DFT results

CoMoN<sub>2</sub> (P6<sub>3</sub>/mmc, hexagonal) by DFT (r2SCAN) → shear modulus of elasticity 145 GPa, Young's modulus E 370 GPa
Zn4Al13O22(NO2)2F (P-1) by r2SCAN+rVV10 → shear modulus of elasticity 81 GPa, Young's modulus E 208 GPa
Cu<sub>3</sub>Sn<sub>2</sub>Sb (P6<sub>3</sub>/mmc, hexagonal) by r2SCAN+rVV10 → shear modulus of elasticity 36 GPa, Young's modulus E 96 GPa
In<sub>5</sub>GaO<sub>8</sub> (F-43m, cubic) by r2SCAN+rVV10 → shear modulus of elasticity 40 GPa, Young's modulus E 110 GPa
TlIO<sub>3</sub> (R3m, rhombohedral) by DFT (r2SCAN) → shear modulus of elasticity 15 GPa, Young's modulus E 37 GPa
BaCd<sub>2</sub>Zn<sub>2</sub>Se<sub>5</sub> (P-4m2, tetragonal) by r2SCAN+rVV10 → shear modulus of elasticity 22 GPa, Young's modulus E 58 GPa
Li<sub>2</sub>LaAlS<sub>4</sub> (I-42m, tetragonal) by DFT (r2SCAN) → shear modulus of elasticity 31 GPa, Young's modulus E 80 GPa
In<sub>16</sub>O<sub>19</sub>F<sub>5</sub> (P1, triclinic) by r2SCAN+rVV10 → shear modulus of elasticity 43 GPa, Young's modulus E 116 GPa
BaPtP2O7 (C2/c) by r2SCAN+rVV10 → shear modulus of elasticity 21 GPa, Young's modulus E 53 GPa
Sc<sub>4</sub>O<sub>5</sub> (I4/m, tetragonal) by DFT-PBEsol → shear modulus of elasticity 104 GPa, Young's modulus E 259 GPa
LiNiO2 (C2/m) by r2SCAN+U → shear modulus of elasticity 89 GPa, Young's modulus E 219 GPa
Zn<sub>2</sub>W<sub>3</sub>O<sub>8</sub> (P2<sub>1</sub>3, cubic) by r2SCAN+U → shear modulus of elasticity 59 GPa, Young's modulus E 158 GPa
AcMg<sub>2</sub>Si<sub>2</sub> (P4/mmm, tetragonal) by DFT-PBEsol → shear modulus of elasticity 51 GPa, Young's modulus E 122 GPa
AcBi<sub>2</sub> (P2<sub>1</sub>/c, monoclinic) by r2SCAN+rVV10 → shear modulus of elasticity 26 GPa, Young's modulus E 66 GPa
TaNiGa (Cmcm, orthorhombic) by DFT (r2SCAN) → shear modulus of elasticity 117 GPa, Young's modulus E 295 GPa
Mg2In (P-62m) by DFT (r2SCAN) → shear modulus of elasticity 18 GPa, Young's modulus E 48 GPa